[PBEsol] Al₂B₂As₃Sb in Cm: length of lattice vector a = 12.52 Å, unit-cell parameter b = 3.666 Å, lattice parameter c = 6.732 Å, density = 4.600 g/cm³, nearest-neighbor distance averaged over all atoms = 2.206 Å, conventional unit-cell parameter β = 99.60 °
[optB86b-vdW+U] MgGeFe4O8 in F-43m: D(E) averaged from about 0.4 eV below to about 0.4 eV above E_F = 0.315 states/eV per atom, spin polarisation in the vicinity of the Fermi level = -99.95 %, max. atomic spin moment m_s = 4.057 Bohr magnetons
[r²SCAN] Li4CdP2 in R-3m, (11-20) surface, 4.4 Å film: VBM depth below vacuum = 3.92 eV
[PBE+D3(BJ)] ordered WS₀.₂₅Se₁.₇₅ in P3m1, vanadium-on-W substitution (site 3 of 4), 1 of 12 replaced: length of lattice vector a = 3.268 Å, lattice parameter c = 25.18 Å, average bond length at the dopant site (6 nearest neighbors) = 2.428 Å, volume change per atom = -0.685 %
[PBEsol] orthorhombic MgSiN₂ in Pna2₁, point defect v_Si×, 32-atom supercell, referenced to the pure elements: energy of formation = 12.07 eV
[PBE+U] CdMnCl₄ in P2/m, nanosheet, 2 layers thick: net magnetization = 0.83 μB/atom
[PBE0@PBE] Mg₂SnBr₆, nanosheet: conduction band minimum below the vacuum level = 2.81 eV
[PET-MAD-S 1.6+D3(BJ) (machine-learned potential)] ordered InSe₀.₅S₀.₅ in P2₁/m, nanosheet, 1L: energy of cleavage = 0.43 J m-2